DFT results

[ωB97M-V//ωB97X-D3(BJ)] gaseous MoO(NH2)2⁻, anion of: diamidooxomolybdenum: ground-state spin multiplicity = 2
[ωB97M-V//PBE0-D3(BJ)] gaseous RuCp(allyl)(CO): ground-state spin multiplicity = 1
[ωB97M-V//ωB97X-D3(BJ)] gaseous NEt, name: ethylnitrene: ground-state spin multiplicity = 3
[ωB97M-V//ωB97X-D3(BJ)] gaseous Mo(CO)6⁻, anion of: hexacarbonylmolybdenum: ground-state spin multiplicity = 2
[ωB97M-V//ωB97X-D3(BJ)] gaseous MoCpCl(CO)2: ground-state spin multiplicity = 1
[ωB97M-V//ωB97X-D3(BJ)] gaseous BH2(PH3)⁻, rearranged, anion of: dihydrido(phosphine)boron: ground-state spin multiplicity = 1
[ωB97M-V//ωB97X-D3(BJ)] gaseous MoCp(OH)2⁺, cation of: (cyclopentadienyl)dihydroxomolybdenum (remark: a ground state's spin is unsure): ground-state spin multiplicity = 1
[ωB97M-V//ωB97X-D3(BJ)] gaseous PdCp⁻, rearranged, anion of: (cyclopentadienyl)palladium: ground-state spin multiplicity = 1
[ωB97M-V//ωB97X-D3(BJ)] gaseous PtI3⁻, anion of: platinum triiodide: ground-state spin multiplicity = 1
[ωB97M-V//ωB97X-D3(BJ)] gaseous CH2CHO⁺, rearranged, cation of: vinoxy radical: ground-state spin multiplicity = 1
[ωB97M-V//PBE0-D3(BJ)] gaseous Cr(CO)5(NCMe), NCMe: acetonitrile: ground-state spin multiplicity = 1
[ωB97M-V//ωB97X-D3(BJ)] gaseous ZrMeF2⁺, cation of: difluoro(methyl)zirconium: ground-state spin multiplicity = 1
[ωB97M-V//ωB97X-D3(BJ)] gaseous RhFCl⁺, cation of: chlorofluororhodium (remark: a ground state's spin is unsure): ground-state spin multiplicity = 3
[ωB97M-V//ωB97X-D3(BJ)] gaseous Ga(OSiH3), name: (siloxo)gallium: ground-state spin multiplicity = 1
[ωB97M-V//ωB97X-D3(BJ)] gaseous MoO2Cl: ground-state spin multiplicity = 2
[ωB97M-V//PBE0-D3(BJ)] gaseous CdI: ground-state spin multiplicity = 2
[ωB97M-V//ωB97X-D3(BJ)] gaseous VOCl2⁻, anion of: dichlorooxovanadium: ground-state spin multiplicity = 3
[ωB97M-V//ωB97X-D3(BJ)] gaseous Rh(NH2)2⁻, anion of: diamidorhodium (remark: a ground state's spin is unsure): ground-state spin multiplicity = 3
[ωB97M-V//ωB97X-D3(BJ)] gaseous SF4Br⁺, in loosely held pieces, cation of: bromotetrafluorosulfur: ground-state spin multiplicity = 1
[ωB97M-V//ωB97X-D3(BJ)] gaseous TaHCl3⁻, anion of: trichlorohydridotantalum: ground-state spin multiplicity = 3
[ωB97M-V//ωB97X-D3(BJ)] gaseous MnOCl⁺, rearranged, cation of: chlorooxomanganese (remark: a ground state's spin is unsure): ground-state spin multiplicity = 6
[ωB97M-V//ωB97X-D3(BJ)] gaseous SnCl2(OiPr)⁺, cation of: dichloro(isopropoxo)tin (remark: the ion is at best metastable): ground-state spin multiplicity = 1
[ωB97M-V//ωB97X-D3(BJ)] gaseous AlH(NiPr2)⁺, cation of: (diisopropylamido)hydridoaluminium: ground-state spin multiplicity = 1
[ωB97M-V//ωB97X-D3(BJ)] gaseous MoCpH2⁻, anion of: (cyclopentadienyl)dihydridomolybdenum: ground-state spin multiplicity = 5